Relaxed structures from a DFT study of a Si vacancy near the interface of Al2O3 on 4H-SiC(0001)

They can include metastable forms and reference structures, such as a clean host or a free molecule. Learned potentials proposed many of the starting structures, and made any amorphous part.

A periodic cell (Al50C75H4O81Si74, charge -4), relaxed in r2SCAN:
284
Lattice="11.0974 0 0 -0.4268 11.0892 0 0.2194 0.2714 24.2736" pbc="T T T"
C 4.267 4.285 0.044
C 8.179 0.783 0.121
C 10.315 3.057 0.247
C 7.322 3.73 0.216
C 6.655 6.68 0.163
C 0.401 8.181 0.212
C 5.587 9.617 0.196
C 0.06 0.077 0.303
C 5.201 1.491 0.338
C 3.307 7.595 0.336
C 8.674 8.925 0.274
C 2.589 10.504 0.303
C 2.171 2.338 0.397
C 1.294 5.222 0.392
C 9.499 5.937 0.464
Si 6.481 0.235 0.805
Si 8.59 2.516 0.787
Si 5.568 3.315 0.788
Si 6.879 8.322 0.763
Si 9.005 10.669 0.842
Si 0.455 1.825 0.89
Si 2.727 4.091 0.937
Si 7.713 5.473 0.874
Si 1.72 7.008 0.888
Si 3.918 9.158 0.904
Si 0.886 9.867 0.87
Si 3.494 1.099 0.964
Si 9.893 7.679 0.983
Si 10.732 4.721 1.071
C 6.475 0.287 2.736
C 8.598 2.509 2.735
C 5.605 3.272 2.742
C 6.905 8.426 2.724
C 3.475 1.059 2.824
C 0.489 1.79 2.791
C 2.633 4.027 2.826
C 7.735 5.458 2.799
C 1.747 6.952 2.804
C 3.899 9.194 2.792
C 0.917 9.912 2.776
C 9.023 10.657 2.756
C 10.724 4.724 2.905
C 9.877 7.694 2.852
C 4.747 6.224 2.971
Si 6.879 2.032 3.343
Si 1.764 0.547 3.399
Si 9.866 1.293 3.385
Si 3.923 2.804 3.408
Si 0.939 3.508 3.438
Si 8.989 4.233 3.421
Si 5.997 5.016 3.374
Si 3.089 5.759 3.409
Si 8.144 7.187 3.394
Si 5.184 7.904 3.355
Si 2.201 8.67 3.39
Si 10.301 9.426 3.402
Si 7.312 10.136 3.363
Si 4.344 10.896 3.394
Si 0.067 6.468 3.456
C 1.767 0.545 5.307
C 9.875 1.29 5.301
C 6.887 2.019 5.278
C 3.908 2.777 5.32
C 0.922 3.496 5.336
C 9.017 4.232 5.327
C 6.052 4.964 5.322
C 3.015 5.723 5.346
C 0.053 6.464 5.348
C 8.157 7.201 5.313
C 5.19 7.978 5.313
C 2.197 8.677 5.313
C 10.305 9.43 5.308
C 7.32 10.156 5.286
C 4.329 10.907 5.303
Si 6.465 0.297 5.898
Si 3.479 1.049 5.91
Si 0.488 1.775 5.921
Si 8.583 2.514 5.913
Si 5.625 3.265 5.915
Si 2.625 4.01 5.936
Si 10.728 4.73 5.93
Si 7.732 5.469 5.923
Si 4.757 6.222 5.858
Si 1.767 6.95 5.942
Si 9.864 7.699 5.918
Si 6.878 8.438 5.92
Si 3.911 9.176 5.92
Si 0.92 9.905 5.917
Si 9.018 10.655 5.907
C 6.454 0.291 7.804
C 3.473 1.041 7.813
C 0.491 1.772 7.822
C 8.581 2.514 7.82
C 5.619 3.259 7.822
C 2.627 3.993 7.838
C 10.731 4.731 7.83
C 7.752 5.484 7.822
C 4.759 6.221 7.809
C 1.767 6.952 7.843
C 9.875 7.706 7.812
C 6.887 8.434 7.826
C 3.895 9.177 7.834
C 0.918 9.904 7.819
C 9.017 10.655 7.809
Si 8.149 0.784 8.431
Si 5.185 1.536 8.423
Si 2.204 2.273 8.444
Si 10.294 2.999 8.429
Si 7.32 3.774 8.449
Si 4.34 4.498 8.433
Si 9.452 5.984 8.44
Si 6.465 6.704 8.448
Si 3.48 7.444 8.446
Si 0.485 8.177 8.447
Si 8.588 8.928 8.44
Si 2.62 10.41 8.448
Si 10.732 11.13 8.428
Si 1.345 5.222 8.453
Si 5.606 9.658 8.456
C 8.128 0.777 10.337
C 5.184 1.546 10.305
C 10.281 2.984 10.32
C 4.339 4.486 10.345
C 9.472 5.999 10.319
C 0.493 8.164 10.348
C 8.586 8.935 10.326
C 10.736 11.116 10.321
C 2.207 2.277 10.367
C 7.331 3.791 10.379
C 1.341 5.204 10.369
C 6.477 6.698 10.35
C 3.468 7.441 10.36
C 5.597 9.653 10.376
C 2.618 10.422 10.364
Si 0.483 1.76 10.903
Si 8.564 2.498 10.892
Si 5.628 3.263 10.926
Si 2.636 4.002 10.949
Si 10.705 4.725 10.939
Si 0.915 9.883 10.948
Si 9.007 10.654 10.908
Si 6.414 0.293 10.981
Si 3.496 1.062 10.959
Si 7.8 5.535 11.028
Si 4.774 6.217 10.951
Si 1.762 6.921 10.964
Si 9.872 7.72 10.959
Si 6.886 8.418 10.999
Si 3.887 9.162 10.959
H 0.504 1.711 12.379
H 4.737 6.188 12.446
O 10.604 4.663 12.525
O 9.083 10.738 12.546
O 6.193 0.357 12.617
O 3.639 1.151 12.64
O 8.443 2.431 12.557
O 5.61 3.189 12.606
O 2.783 4.017 12.639
O 1.834 6.879 12.632
O 9.769 7.892 12.617
O 6.928 8.279 12.601
O 3.766 9.255 12.616
O 0.893 9.69 12.595
O 8.031 5.688 12.663
Al 4.258 10.833 13.486
Al 4.007 2.896 13.575
Al 9.357 4.134 13.648
Al 8.138 7.425 13.556
Al 9.574 1.06 13.746
Al 6.911 2.359 13.745
Al 2.02 8.496 13.675
Al 10.187 9.446 13.688
Al 2.559 5.426 13.938
O 10.326 2.638 14.131
O 10.499 11.141 14.403
O 7.968 1.036 14.6
O 5.127 1.933 14.643
O 7.742 3.774 14.569
O 8.72 8.907 14.603
O 2.729 10.157 14.591
O 3.94 4.392 14.745
O 2.882 7.086 14.721
O 0.491 8.786 14.771
O 2.048 1.709 14.852
Al 1.112 11.073 14.884
O 1.264 4.566 14.953
O 9.771 5.246 15.028
Al 0.708 2.819 15.051
O 5.176 10.443 15.112
O 7.629 6.813 15.205
Al 7.927 5.133 15.724
Al 6.681 11.197 15.777
Al 0.131 5.507 15.981
Al 3.85 9.611 16.063
Al 8.177 8.403 16.22
Al 4.732 1.404 16.273
Al 4.447 4.412 16.444
Al 2.849 7.171 16.485
O 10.98 2.394 16.621
O 0.971 6.909 16.602
Al 0.388 8.642 16.611
O 0.617 10.704 16.617
O 6.244 4.356 16.731
O 4.546 8.005 16.766
O 2.323 8.889 16.83
O 6.397 1.398 16.882
O 7.389 10.034 16.86
O 3.483 11.119 17
O 9.738 8.533 17.12
O 4.037 2.792 17.158
O 3.224 5.533 17.246
O 8.896 5.069 17.284
Al 0.26 0.968 17.592
O 0.349 4.709 17.62
O 7.338 7.484 17.637
Al 6.838 2.946 17.744
Al 10.038 3.576 17.744
Al 1.943 10.429 17.873
O 8.533 2.64 18.073
Al 5.645 7.74 18.174
O 1.886 1.085 18.379
Al 1.875 5.176 18.431
Al 8.594 6.45 18.364
O 9.671 11.229 18.516
Al 3.284 2.13 18.627
O 0.603 9.071 18.616
Al 7.126 10.294 18.65
O 5.544 9.478 18.824
Al 9.901 9.074 18.985
O 10.651 2.592 19.186
O 2.349 3.559 19.217
O 5.421 6.391 19.248
O 2.754 9.935 19.336
Al 9.137 1.439 19.387
O 6.12 3.46 19.367
O 9.809 7.218 19.367
O 7.403 0.785 19.477
O 4.619 1.172 19.453
O 8.169 9.272 19.561
O 8.127 5.449 19.733
O 1.63 6.431 19.667
Al 4.353 10.451 19.68
Al 6.417 5.175 19.947
Al 1.78 8.388 19.868
Al 0.973 2.852 20.143
Al 5.816 2.109 20.518
O 3.313 8.058 20.719
Al 9.387 6.284 20.907
O 10.139 9.733 20.868
O 1.461 1.354 21.007
O 9.594 1.186 21.189
O 0.604 4.185 21.191
Al 1.427 5.807 21.44
Al 8.486 9.175 21.388
O 4.515 10.316 21.436
Al 11.116 0.241 21.49
O 1.286 9.196 21.492
O 4.295 2.535 21.559
O 8.202 7.407 21.585
O 3.272 5.46 21.682
O 10.989 6.888 21.688
O 7.148 2.335 21.783
O 6.447 5.153 21.754
Al 4.092 7.04 21.88
O 5.656 7.888 21.948
O 7.252 10.375 21.929
O 9.225 4.704 22.012
Al 2.949 9.444 22.023
Al 2.867 1.457 22.159
Al 8.233 0.955 22.389
Al 7.611 3.99 22.539
Al 5.762 9.61 22.535
Al 3.853 4.02 22.646
Al 6.868 6.789 22.608
Al -0.016 8.51 22.579
Al 10.796 4.214 22.782
O 2.731 11.003 23.016
O 0.374 0.357 23.135
O 3.319 8.094 23.119
O 9.348 9.127 23.087
O 2.439 2.819 23.16
O 1.131 5.308 23.229
H 5.379 1.761 23.517
H 9.735 6.268 23.649

A periodic cell (Al50C75H4O81Si74, charge +1, net moment 1 μB), relaxed in r2SCAN:
284
Lattice="11.0974 0 0 -0.4268 11.0892 0 0.2194 0.2714 24.2736" pbc="T T T"
C 8.161 0.818 0.105
C 10.354 3.166 0.184
C 7.346 3.772 0.199
C 0.362 8.346 0.161
C 5.503 9.634 0.18
C 0.006 0.163 0.283
C 5.178 1.584 0.32
C 4.413 4.628 0.32
C 1.349 5.401 0.314
C 6.322 6.572 0.348
C 8.569 8.928 0.26
C 2.256 2.491 0.369
C 9.453 6.047 0.395
C 2.539 10.652 0.358
Si 1.659 7.198 0.75
Si 6.467 0.302 0.799
Si 0.479 1.926 0.839
Si 8.631 2.554 0.772
Si 6.795 8.377 0.821
Si 5.661 3.318 0.881
Si 7.74 5.464 0.91
Si 3.825 9.337 0.855
Si 0.823 10.016 0.915
Si 8.957 10.713 0.866
Si 3.491 1.212 1.015
Si 2.695 4.204 0.995
Si 10.735 4.834 1.019
C 5.071 5.907 0.988
Si 9.861 7.767 0.969
C 4.808 6.194 2.54
C 6.473 0.317 2.709
C 0.505 1.847 2.742
C 8.622 2.549 2.704
C 1.792 7.042 2.662
C 6.904 8.464 2.711
C 3.873 9.205 2.706
C 3.485 1.111 2.84
C 5.638 3.284 2.765
C 2.631 4.072 2.829
C 10.744 4.788 2.844
C 7.766 5.491 2.783
C 9.889 7.75 2.817
C 0.906 9.977 2.783
C 9.016 10.696 2.754
Si 3.087 5.804 3.333
Si 5.19 7.942 3.291
Si 1.762 0.61 3.415
Si 9.885 1.333 3.378
Si 6.917 2.045 3.366
Si 3.934 2.836 3.439
Si 0.928 3.554 3.435
Si 9.027 4.261 3.417
Si 6.061 5.004 3.384
Si 0.086 6.525 3.409
Si 8.172 7.228 3.398
Si 2.184 8.737 3.39
Si 10.295 9.48 3.419
Si 7.315 10.186 3.375
Si 4.349 10.935 3.385
C 3.071 5.784 5.246
C 5.181 7.958 5.215
C 1.769 0.59 5.296
C 9.886 1.328 5.278
C 6.901 2.049 5.268
C 3.92 2.811 5.311
C 0.928 3.541 5.31
C 9.029 4.27 5.301
C 6.041 5.021 5.276
C 0.084 6.506 5.292
C 8.174 7.234 5.283
C 2.196 8.719 5.276
C 10.306 9.467 5.296
C 7.318 10.184 5.268
C 4.336 10.922 5.271
Si 6.47 0.325 5.905
Si 3.483 1.075 5.912
Si 0.492 1.816 5.928
Si 8.599 2.547 5.92
Si 5.632 3.294 5.916
Si 2.638 4.05 5.913
Si 10.741 4.773 5.925
Si 7.749 5.509 5.916
Si 4.767 6.253 5.902
Si 1.786 6.994 5.917
Si 9.884 7.736 5.912
Si 6.885 8.46 5.894
Si 3.91 9.196 5.896
Si 0.918 9.949 5.92
Si 9.021 10.692 5.912
C 6.458 0.322 7.789
C 3.482 1.071 7.793
C 0.495 1.806 7.807
C 8.588 2.545 7.807
C 5.629 3.295 7.801
C 2.632 4.037 7.801
C 10.734 4.766 7.808
C 7.752 5.511 7.797
C 4.762 6.25 7.793
C 1.777 6.976 7.803
C 9.88 7.729 7.788
C 6.88 8.46 7.785
C 3.905 9.198 7.793
C 0.923 9.933 7.8
C 9.019 10.687 7.793
Si 8.153 0.816 8.434
Si 5.191 1.565 8.42
Si 2.208 2.305 8.431
Si 10.299 3.031 8.429
Si 4.343 4.523 8.431
Si 1.344 5.251 8.448
Si 9.455 6.011 8.438
Si 6.472 6.734 8.442
Si 3.48 7.475 8.44
Si 0.489 8.203 8.435
Si 8.589 8.956 8.423
Si 5.609 9.688 8.447
Si 2.626 10.438 8.437
Si 10.737 11.161 8.426
Si 7.329 3.802 8.454
C 8.129 0.804 10.333
C 5.186 1.573 10.293
C 2.21 2.304 10.343
C 10.283 3.009 10.309
C 4.339 4.512 10.33
C 9.466 6.019 10.313
C 6.474 6.727 10.327
C 3.465 7.467 10.339
C 0.491 8.186 10.329
C 8.581 8.958 10.302
C 2.621 10.445 10.342
C 10.738 11.141 10.311
C 7.333 3.816 10.373
C 1.335 5.226 10.357
C 5.595 9.68 10.357
Si 3.495 1.085 10.948
Si 0.487 1.786 10.897
Si 8.57 2.523 10.899
Si 5.63 3.287 10.923
Si 2.635 4.025 10.941
Si 10.695 4.744 10.949
Si 4.773 6.245 10.94
Si 9.864 7.742 10.949
Si 0.918 9.904 10.943
Si 9.008 10.674 10.899
Si 6.414 0.318 10.978
Si 7.79 5.564 11.03
Si 1.759 6.943 10.953
Si 6.881 8.445 10.989
Si 3.888 9.188 10.95
H 0.513 1.744 12.375
H 4.742 6.219 12.432
O 10.57 4.654 12.534
O 9.083 10.74 12.539
O 6.189 0.384 12.618
O 3.628 1.167 12.632
O 8.46 2.45 12.568
O 5.613 3.195 12.599
O 2.781 4.023 12.625
O 1.828 6.891 12.614
O 9.742 7.91 12.603
O 6.911 8.312 12.589
O 3.768 9.28 12.605
O 0.9 9.706 12.587
O 7.984 5.729 12.661
Al 8.098 7.426 13.548
Al 4.242 10.851 13.479
Al 4.026 2.897 13.556
Al 6.895 2.332 13.741
Al 9.361 4.062 13.671
Al 2.002 8.476 13.654
Al 10.14 9.437 13.67
Al 9.566 1.033 13.768
Al 2.542 5.39 13.942
O 10.33 2.597 14.188
O 10.465 11.1 14.438
O 7.955 1.011 14.612
O 7.723 3.747 14.587
O 8.679 8.905 14.615
O 2.707 10.117 14.609
O 5.119 1.923 14.651
O 3.915 4.353 14.742
O 2.857 7.049 14.727
O 0.453 8.748 14.731
O 2.032 1.623 14.932
Al 1.08 11.006 14.891
O 1.257 4.509 14.978
Al 0.717 2.754 15.104
O 9.743 5.192 15.066
O 7.623 6.807 15.242
O 5.112 10.487 15.165
Al 7.936 5.114 15.716
Al 6.673 11.173 15.786
Al 0.117 5.45 15.98
Al 3.784 9.583 16.07
Al 8.131 8.367 16.216
Al 4.713 1.296 16.258
Al 4.408 4.32 16.429
Al 2.804 7.12 16.485
Al 0.332 8.586 16.528
O 0.922 6.864 16.603
O 0.586 10.592 16.643
O 11.007 2.331 16.709
O 6.193 4.345 16.765
O 4.498 8.001 16.822
O 2.251 8.82 16.819
O 6.379 1.35 16.922
O 7.321 9.99 16.911
O 9.691 8.482 17.145
O 3.465 11.036 17.119
O 4.011 2.69 17.163
O 8.838 5.013 17.341
O 3.232 5.489 17.259
Al 0.264 0.847 17.591
Al 6.846 2.931 17.692
O 0.321 4.687 17.652
O 7.244 7.419 17.713
Al 10.038 3.526 17.784
Al 1.907 10.252 17.942
O 8.525 2.579 18.102
Al 5.594 7.798 18.19
Al 1.872 5.124 18.409
Al 8.548 6.411 18.375
O 1.853 0.901 18.499
Al 3.232 2.013 18.604
O 9.642 11.193 18.563
O 0.528 9.089 18.745
Al 7.066 10.332 18.681
Al 9.825 9.07 18.962
O 5.526 9.46 18.965
O 2.344 3.491 19.186
O 10.609 2.636 19.311
O 6.106 3.444 19.349
O 2.83 9.509 19.331
Al 9.165 1.441 19.433
O 9.723 7.221 19.407
O 7.327 0.823 19.579
O 4.524 1.081 19.604
O 1.785 6.455 19.633
O 5.222 6.538 19.56
O 8.113 9.297 19.599
Al 4.244 10.378 19.749
O 7.989 5.529 19.805
Al 6.334 5.113 19.966
Al 1.591 8.367 20.015
Al 0.985 2.905 20.189
Al 5.965 2.02 20.445
Al 9.339 6.357 20.941
O 10.081 9.629 20.975
O 1.546 1.462 21.126
Al 4.243 6.879 21.066
O 9.662 1.066 21.192
O 0.693 4.321 21.171
Al 1.599 5.958 21.447
Al 8.386 9.183 21.397
O 2.751 7.76 21.463
O 1.227 9.586 21.538
O 4.288 10.065 21.518
Al 10.85 11.255 21.46
O 4.558 2.565 21.642
O 3.489 5.359 21.578
O -0.054 7.053 21.637
O 8.075 7.395 21.742
O 7.292 2.357 21.764
O 6.337 5.084 21.825
O 7.138 10.374 21.938
O 9.254 4.788 22.005
O 5.432 7.809 22.034
Al 3.061 1.561 22.128
Al 8.301 0.93 22.366
Al 2.777 9.377 22.38
Al 7.687 3.971 22.502
Al 10.949 8.706 22.489
Al 5.671 9.581 22.516
Al 4.176 4.135 22.663
Al 10.866 4.318 22.707
Al 6.694 6.736 22.657
O 9.217 9.15 23.12
O 2.735 11.099 23.118
O -0.173 11.343 23.148
O 2.756 2.958 23.181
O 1.23 5.403 23.189
H 5.377 1.842 23.5
H 9.709 6.37 23.581
O 3.255 8.338 24.229

A periodic cell (Al50C75H4O81Si74, charge +4), relaxed in r2SCAN:
284
Lattice="11.0974 0 0 -0.4268 11.0892 0 0.2194 0.2714 24.2736" pbc="T T T"
C 8.179 0.801 0.117
C 0.015 0.205 0.247
C 10.371 3.154 0.207
C 7.363 3.754 0.207
C 0.406 8.254 0.214
C 8.633 8.909 0.222
C 5.516 9.614 0.153
C 2.591 10.61 0.204
C 5.198 1.584 0.315
C 1.346 5.368 0.344
O 3.189 7.782 0.341
C 2.301 2.481 0.366
C 4.439 4.682 0.366
C 9.451 6.025 0.396
C 6.288 6.547 0.365
Si 6.482 0.281 0.795
Si 8.657 2.526 0.781
Si 1.721 7.143 0.845
Si 6.819 8.387 0.805
Si 3.827 9.248 0.826
Si 0.867 9.977 0.791
Si 0.515 1.932 0.871
Si 5.701 3.285 0.9
Si 7.763 5.429 0.92
Si 8.976 10.692 0.87
Si 3.512 1.15 0.981
Si 2.701 4.182 1.026
Si 10.742 4.808 1.039
C 5.096 5.883 1.012
Si 9.897 7.734 0.98
C 4.805 6.202 2.505
C 6.483 0.309 2.71
C 8.631 2.541 2.712
C 1.78 7.014 2.738
C 6.927 8.465 2.696
C 3.887 9.223 2.708
C 0.922 9.98 2.708
C 3.496 1.1 2.819
C 0.523 1.851 2.763
C 5.646 3.276 2.772
C 7.773 5.484 2.786
C 9.895 7.734 2.826
C 9.033 10.688 2.752
C 2.636 4.063 2.852
C 10.746 4.78 2.865
Si 5.206 7.964 3.277
Si 1.778 0.597 3.398
Si 9.901 1.326 3.378
Si 6.93 2.028 3.37
Si 3.937 2.815 3.438
Si 9.039 4.248 3.428
Si 6.083 4.983 3.392
Si 3.079 5.788 3.358
Si 0.088 6.511 3.443
Si 8.184 7.225 3.401
Si 2.195 8.735 3.381
Si 10.32 9.47 3.397
Si 7.329 10.183 3.372
Si 4.358 10.927 3.386
Si 0.933 3.549 3.457
C 5.187 7.957 5.206
C 1.777 0.582 5.288
C 9.893 1.324 5.279
C 6.907 2.045 5.272
C 3.923 2.803 5.311
C 0.932 3.539 5.327
C 9.03 4.265 5.31
C 6.038 5.023 5.274
C 3.079 5.779 5.262
C 0.08 6.498 5.317
C 8.177 7.232 5.285
C 2.2 8.722 5.273
C 10.32 9.463 5.286
C 7.326 10.18 5.266
C 4.344 10.923 5.275
Si 6.474 0.324 5.907
Si 3.486 1.069 5.915
Si 0.498 1.811 5.929
Si 8.603 2.542 5.925
Si 5.632 3.288 5.915
Si 2.642 4.045 5.922
Si 10.739 4.77 5.94
Si 7.752 5.51 5.917
Si 4.768 6.258 5.907
Si 1.785 6.997 5.922
Si 9.886 7.738 5.917
Si 6.888 8.461 5.894
Si 3.912 9.2 5.894
Si 0.924 9.951 5.922
Si 9.031 10.69 5.908
C 6.466 0.314 7.791
C 3.487 1.064 7.797
C 0.503 1.798 7.811
C 8.595 2.537 7.811
C 5.635 3.291 7.8
C 2.639 4.031 7.808
C 10.738 4.758 7.819
C 7.755 5.507 7.797
C 4.768 6.248 7.796
C 1.783 6.973 7.81
C 9.884 7.729 7.794
C 6.884 8.455 7.787
C 3.91 9.193 7.795
C 0.93 9.927 7.806
C 9.028 10.681 7.793
Si 8.154 0.813 8.444
Si 5.191 1.564 8.428
Si 2.21 2.303 8.442
Si 10.3 3.027 8.442
Si 4.344 4.523 8.438
Si 9.454 6.014 8.446
Si 0.49 8.206 8.45
Si 8.588 8.959 8.434
Si 10.74 11.16 8.44
Si 7.33 3.8 8.459
Si 1.345 5.252 8.458
Si 6.47 6.735 8.45
Si 3.481 7.477 8.454
Si 5.607 9.687 8.458
Si 2.628 10.437 8.452
C 8.133 0.794 10.338
C 5.193 1.565 10.298
C 2.219 2.297 10.345
C 10.29 2.998 10.319
C 4.345 4.506 10.329
C 9.468 6.018 10.314
C 6.478 6.721 10.33
C 0.497 8.182 10.341
C 8.585 8.954 10.309
C 10.747 11.135 10.321
C 7.34 3.813 10.367
C 1.34 5.221 10.359
C 3.472 7.462 10.351
C 5.598 9.672 10.364
C 2.627 10.439 10.357
Si 0.503 1.775 10.918
Si 8.577 2.511 10.914
Si 5.643 3.278 10.929
Si 2.643 4.014 10.949
Si 9.021 10.665 10.919
Si 6.423 0.302 11.003
Si 3.505 1.076 10.971
Si 10.707 4.733 10.958
Si 7.801 5.55 11.043
Si 4.783 6.23 10.959
Si 1.769 6.93 10.971
Si 9.877 7.73 10.972
Si 6.894 8.431 11.007
Si 3.896 9.177 10.984
Si 0.929 9.892 10.974
H 0.545 1.729 12.391
H 4.758 6.206 12.447
O 10.563 4.668 12.537
O 6.181 0.363 12.633
O 3.628 1.168 12.649
O 8.445 2.444 12.568
O 5.625 3.198 12.594
O 2.781 4.016 12.621
O 1.838 6.879 12.627
O 9.748 7.902 12.617
O 6.916 8.302 12.602
O 3.765 9.286 12.634
O 0.904 9.691 12.614
O 9.09 10.733 12.552
O 7.985 5.721 12.665
Al 4.231 10.857 13.513
Al 4.05 2.92 13.553
Al 8.099 7.41 13.567
Al 9.357 4.062 13.676
Al 1.998 8.462 13.697
Al 10.132 9.429 13.698
Al 9.563 1.025 13.789
Al 6.894 2.333 13.758
Al 2.536 5.397 13.942
O 10.34 2.592 14.145
O 10.442 11.084 14.478
O 7.952 1.01 14.615
O 7.724 3.74 14.584
O 8.684 8.881 14.633
O 5.13 1.944 14.651
O 3.925 4.378 14.711
O 2.699 10.092 14.675
O 2.801 7.054 14.759
O 0.45 8.766 14.779
Al 1.053 10.957 14.94
O 2.002 1.573 14.994
O 1.255 4.506 14.955
Al 0.713 2.747 15.083
O 9.728 5.204 15.056
O 7.596 6.798 15.242
O 5.067 10.558 15.236
Al 7.904 5.104 15.712
Al 6.678 11.2 15.811
Al 0.111 5.451 15.951
Al 3.76 9.586 16.146
Al 8.089 8.36 16.218
Al 4.726 1.265 16.252
Al 4.418 4.312 16.392
Al 2.784 7.116 16.519
O 0.881 6.87 16.646
Al 0.295 8.585 16.579
O 10.941 2.34 16.655
O 6.196 4.355 16.747
O 0.546 10.548 16.709
O 4.481 7.973 16.782
O 6.383 1.367 16.935
O 7.332 9.997 16.904
O 2.255 8.815 16.964
O 3.992 2.685 17.102
O 3.231 5.463 17.231
O 9.622 8.451 17.222
O 8.822 5.002 17.33
O 3.504 11.019 17.262
Al 0.267 0.906 17.543
O 0.323 4.646 17.586
Al 6.835 2.951 17.697
O 7.212 7.413 17.692
Al 10.019 3.527 17.76
O 8.507 2.596 18.127
Al 1.837 10.23 18.074
Al 5.56 7.774 18.157
Al 1.893 4.974 18.331
Al 8.534 6.42 18.311
O 1.803 0.94 18.471
O 9.61 11.234 18.486
Al 3.223 2.013 18.55
O 0.431 8.951 18.728
Al 7.028 10.303 18.67
O 5.469 9.459 18.845
Al 9.757 9.458 18.887
O 2.353 3.453 19.175
O 10.619 2.641 19.283
O 6.116 3.477 19.348
Al 9.145 1.471 19.438
O 9.885 6.847 19.413
O 4.562 1.251 19.542
Al 4.293 10.574 19.518
O 7.314 0.787 19.568
O 1.681 6.215 19.593
O 5.16 6.574 19.555
O 8.086 9.224 19.557
O 2.686 9.928 19.606
Al 0.427 7.451 19.678
O 7.854 5.617 19.758
Al 6.222 5.136 19.96
Al 0.989 2.887 20.195
Al 5.971 2.061 20.453
O 10.089 9.654 20.806
Al 9.13 6.173 20.911
O 9.682 1.044 21.138
O 1.595 1.488 21.139
Al 4.233 7.008 21.076
O 0.745 4.289 21.219
O 4.426 10.202 21.308
O 2.741 7.821 21.418
Al 8.455 9.171 21.383
Al 2.673 9.595 21.378
Al 1.728 5.96 21.492
O 0.139 7.162 21.485
Al -0.181 11.236 21.528
O 3.544 5.442 21.622
O 4.606 2.659 21.654
O 7.32 2.331 21.759
O 6.327 5.076 21.843
O 8.122 7.367 21.779
O 1.065 9.922 21.927
O 9.252 4.724 21.99
O 5.477 7.862 22.027
O 7.215 10.343 21.958
Al 3.102 1.668 22.135
Al 8.371 0.904 22.361
Al 7.671 3.925 22.513
Al 5.647 9.654 22.454
Al 0.011 8.647 22.578
Al 4.259 4.193 22.659
Al 10.908 4.27 22.717
Al 6.678 6.743 22.656
O 2.927 11.25 23.044
O 9.356 9.167 23.08
O 11.097 0.675 23.166
O 2.787 3.069 23.197
O 1.196 5.47 23.209
H 5.401 1.839 23.497
H 9.709 6.342 23.581
